Computed values

Q: What does r2SCAN give for CeOs$_2$RhB$_2$ in Cmmm, No. 65?
A: The largest atomic moment is 0.48 μB, the magnetisation is 0.07 T, the size of the spin polarisation at Fermi level is 50 % and the lead of parallel spins over the best other order is 0.0 meV per magnetic atom.

Task: estimate the r2SCAN result for UMg$_2$Ru$_2$ in I4/mmm, No. 139.
Answer: largest atomic moment 1.47 μB, magnetisation 0.00 T, size of the spin polarisation at Fermi level 0.0 % and lead of parallel spins over the best other order -9 meV per magnetic atom

Task: estimate the r2SCAN result for Eu2TeF2 in I4/mmm (remark: the magnetic order is undecided).
Answer: largest atomic moment 6.75 μB, magnetisation 1.48 T and lead of parallel spins over the best other order 0.0 meV per magnetic atom

Q: What does r2SCAN+rVV10 give for GdOBr in R-3m?
A: The largest atomic moment is 6.86 μB, the magnetisation is 0.00 T and the lead of parallel spins over the best other order is -4 meV per magnetic atom.

Task: estimate the r2SCAN result for PuRh in Cmcm, No. 63.
Answer: largest atomic moment 4.61 μB, magnetisation 0.00 T, size of the spin polarisation at Fermi level 0.0 % and lead of parallel spins over the best other order -8 meV per magnetic atom

Task: estimate the r2SCAN result for AgCdSb$_2$O$_7$ in R3m, No. 160 (remark: the magnetic order is undecided).
Answer: largest atomic moment 0.59 μB, magnetisation 0.04 T and lead of parallel spins over the best other order -16 meV per magnetic atom

Task: estimate the r2SCAN result for Li$_5$Cr$_3$O$_7$ in P2$_1$/m, No. 11.
Answer: largest atomic moment 2.39 μB, magnetisation 0.00 T and lead of parallel spins over the best other order -49 meV per magnetic atom

Q: What does r2SCAN+U give for Ba$_2$FeO$_4$ in I4/mmm, No. 139 (remark: the magnetic order is undecided)?
A: The largest atomic moment is 3.49 μB, the magnetisation is 0.44 T, the size of the spin polarisation at Fermi level is 100 % and the lead of parallel spins over the best other order is 1 meV per magnetic atom.

Task: estimate the r2SCAN result for EuScS$_2$ in R$\bar{3}$m, No. 166.
Answer: largest atomic moment 6.76 μB, magnetisation 0.00 T, size of the spin polarisation at Fermi level 0.0 % and lead of parallel spins over the best other order -5 meV per magnetic atom

Q: What does r2SCAN give for Sr$_2$BiCuO$_6$ in C2/m, No. 12?
A: The largest atomic moment is 0.89 μB, the magnetisation is 0.00 T, the size of the spin polarisation at Fermi level is 0.0 % and the lead of parallel spins over the best other order is -80 meV per magnetic atom.

Q: What does r2SCAN give for Dy$_5$Pd$_2$Cd in I4/mcm, No. 140 (remark: 4f moments left out; the magnetic order is undecided)?
A: The largest atomic moment is 0.03 μB, the magnetisation is 0.03 T, the size of the spin polarisation at Fermi level is 1 % and the lead of parallel spins over the best other order is 3 meV per magnetic atom.

Task: estimate the r2SCAN result for Y$_3$Nb$_2$Si$_3$ in P6$_3$/mcm, No. 193 (remark: the magnetic order is undecided).
Answer: largest atomic moment 0.03 μB, magnetisation 0.02 T and size of the spin polarisation at Fermi level 15 %